| Crystal | Space group | System | Method | Density of states within about 0.2 eV of the Fermi level [states/eV per atom] | Energy relative to the unstrained cell [meV/atom] | Mean in-plane stress, positive in tension [GPa] |
|---|---|---|---|---|---|---|
| GaGeSiO6 | #3 | +1.5% (010) biaxial strain | PBE+D3(BJ) | 0.879 | 1.126 | 0.740 |